CoNi5Al (I4mm)
functional: revTPSS
net magnetic moment μ: 0.57 μB per atom

hexagonal sodium aluminate (P6_3/mmc, hexagonal), fixed AgAlO2 cell
functional: HSE06
theoretical E_gap: 3.21 eV

TiAlO3 (R3m)
functional: PBEsol
maximum site-projected spin moment: 0.868 μ_B

kesterite CZTSe (I-4, tetragonal)
functional: HSE06
enthalpy of formation: -0.53 eV/atom
lab value: formation enthalpy = -391.91 kJ/mol (298 K, calorimetry from elements)

VHfCN (R3m), +1.5% uniaxial strain along [1-100]
functional: PBEsol
mean atomic volume: 10.3 Å³/atom

monoclinic Pb5Se5Te (C2/m, monoclinic)
functional: r2SCAN
calculated density: 7.509 g/cm³
mean nearest-neighbour distance: 2.948 Å
unit-cell parameter a: 13.46 Å
b: 6.135 Å
c: 8.807 Å
conventional unit cell angle β: 108.6 degrees

orthorhombic Mg3OSe2 (Immm, orthorhombic)
functional: HSE06
strong-absorption onset (α = 10 μm⁻¹): 4.672 eV
reflectance at 589 nm: 16.30 %
n(589 nm): 2.354
extinction coefficient at 589 nm: 0.000
n(193 nm): 3.279
extinction coefficient at 193 nm: 1.460

monoclinic MoPtS4 (C2/m, monoclinic)
functional: rev-vdW-DF2
enthalpy of formation: -0.47 eV/atom

tetragonal Ti3Ca4O10 (I4/mmm, tetragonal), at 5 GPa
functional: PBEsol
hole effective mass m_h* harmonically averaged over directions: 1.234 m_e

trigonal WTaSi3C5 (P3m1, trigonal)
functional: PET-OMat-S (machine-learned potential)
shear modulus (VRH average): 75.58 GPa
aggregate Young's modulus Y (VRH): 201.8 GPa
second-order elastic constant C11: 356.9 GPa
second-order elastic constant C12: 101.4 GPa
second-order elastic constant C13: 126.3 GPa
second-order elastic constant C33: 428.9 GPa

orthorhombic Al4GeO4 (Cmc2_1, orthorhombic)
functional: SevenNet-l3i5 (machine-learned potential)
bulk modulus: 89 GPa

trigonal ReWS2Te2 (P-3m1, trigonal)
functional: BEEF-vdW
remark: doubtful: it includes the strain energy of another functional's geometry
enthalpy of formation: -0.22 eV/atom